Simulation summary

1. ordered Fe3Ga0.5Al0.5 (space group P4/mmm): PBEsol lowest optical-branch frequency at the BZ center (negative for an imaginary mode) 161.6 cm-1
2. MgPbP2 (space group I-42d), +2.4% uniaxial strain along [001], other dimensions held: HSE06 effective mass of electrons 0.10 m_e
3. W3Nb2Ta3 (space group Immm): HISS density of states N(E) averaged over approximately E_F ± 0.2 eV 0.690 states/eV per atom
4. MoHf2Ge2 (space group P4/mbm): HSE06 density of states N(E) averaged over approximately E_F ± 0.2 eV 0.228 states/eV per atom
5. Ru4MnSi3 (space group I4/mmm), constrained to the MnRu4Ge3 lattice: PBEsol density of states N(E) averaged over approximately E_F ± 0.4 eV 0.429 states/eV per atom, shear modulus (VRH average) 89.82 GPa, Young's modulus E in the Hill approximation 233.0 GPa, maximum site-projected spin moment 3.201 μ_B, VRH Poisson's ratio 0.297, longitudinal sound velocity v_l (polycrystalline) 6.050 km s⁻¹
6. ordered Pb2SnSe2.5Te0.5 (space group P3m1): LDA mean atomic volume 28.3 Å^3/atom
7. SrBiFeSnO6 (space group R3), on the lattice of SrBiFeTiO6: PBEsol elastic stiffness c44 70.78 GPa, maximum site-projected spin moment 3.842 μ_B, VRH Poisson's ratio 0.336, longitudinal sound velocity v_l (polycrystalline) 5.862 km s⁻¹, shear sound speed (polycrystalline) 2.917 km s⁻¹, Debye temperature from elastic wave velocities 423.9 K
8. Al2In3B2N7 (space group I4mm), pressure: 6 GPa: PBEsol mean atomic volume 9.8 Å^3/atom
9. Fe4Ir2GaSn (space group P-4m2): PBEsol lowest optical-branch frequency at the BZ center (negative for an imaginary mode) 70.84 cm-1
10. Si2CO6 (space group C222): PBEsol lowest optical-branch frequency at the BZ center (negative for an imaginary mode) -145.5 cm-1
11. AlAgPtRu (space group F-43m): PBEsol mean atomic volume 14.9 Å^3/atom
12. In2YRbBr6 (space group R3), +0.8% isotropic strain within the (10-10) plane: HSE06 mean atomic volume 41.2 Å^3/atom
13. WCoS2Se2 (space group P-3m1): r2SCAN+rVV10 density of states N(E) averaged over approximately E_F ± 0.2 eV 0.679 states/eV per atom
14. TaRb2Br6 (space group Fm-3m), constrained to the Cs2TaBr6 lattice: HSE06 density of states N(E) averaged over approximately E_F ± 0.2 eV 1.098 states/eV per atom, elastic stiffness c44 5.20 GPa
15. Al2MoTi3 (space group Cmmm), constrained to the Ti3MoGa2 lattice: PBEsol Debye temperature from elastic wave velocities 455.2 K
16. stibnite Sb2S3 (space group Pnma), +0.75% biaxial strain in the (100) plane: rev-vdW-DF2 effective mass of electrons 0.45 m_e